Computed values

rhombohedral Ca₂InO₆Sb (space group No. 146) / HSE06 / atomic volume 12.8 Å³/atom
hexagonal GaGeTa₂ (space group No. 194) / PBEsol / formation energy per atom 0.06 eV per atom
karrooite (MgO₅Ti₂), +5.4% shear strain between [010] and [100] / SevenNet-0 (machine-learned potential) / strain-induced change in total energy 5.155 meV atom⁻¹ / shear stress 2.617 GPa
cubic Fe₂Nb (space group No. 227) / PBEsol / atomic volume 12.4 Å³/atom
triclinic Mg₂SSe₅Zn₄ (space group No. 1) / vdW-DF / calculated bandgap energy 1.92 eV
tetragonal As₄CaIr₄La (space group No. 123), +4.5% biaxial strain in the (001) plane / LAK (remark: doubtful) / density of states within about 0.2 eV of the Fermi energy 0.734 states/eV per atom
orthorhombic AgCu₃O₄ (space group No. 69) / r²SCAN (remark: doubtful: the average over energy may be far from the value at the Fermi level itself, and can even change the other way) / density of states within about 0.4 eV of the Fermi energy 0.498 states/eV per atom
cubic CoGaHfPd (space group No. 216) / rMS-RPBEl / density of states within about 0.2 eV of the Fermi energy 0.340 states/eV per atom / average Fermi velocity 4.474 10⁵ m/s / spin polarization P close to the Fermi level 27.80 % / maximum local spin moment 1.564 μ_B
orthorhombic ClCr₂ISe₂ (space group No. 25) / rev-vdW-DF2 (remark: without LO-TO splitting) / top zone-centre optical mode 301 cm⁻¹
orthorhombic BS₂SeY₄ (space group No. 65) / PBEsol / calculated bandgap energy 0.00 eV
tetragonal CrNb₄ (space group No. 87) / PBEsol / atomic volume 16.2 Å³/atom
hexagonal GaSn (space group No. 187) / PBEsol / formation energy per atom 0.04 eV per atom